Fe3Ni4Ga (space group No. 139) by r2SCAN => lattice constant a 3.626 Å, lattice constant c 13.89 Å
HfTi2SiO8 (space group No. 10), neutral V_O (next to 2 Hf and 1 Ti), 48-atom cell by r2SCAN+rVV10 => net spin moment of the cell 0.008 μB, largest spin moment on one atom 0.271 μB
Hg2InSe (space group C2/m) by PBEsol => shear modulus (Hill average) 5.62 GPa, Young's modulus (Hill average) 14.69 GPa, Poisson's ratio (Hill average) 0.306, longitudinal speed of sound in a polycrystal 1.494 km/s, transverse speed of sound in a polycrystal 0.789 km/s, elastic Debye temperature 87.16 K
La4IrPdTe2 (space group No. 10), neutral Pd_Te (site 2 of 2), 32-atom cell by vdW-DF2 => density of states within about 0.4 eV of the Fermi level 0.653 states/eV per atom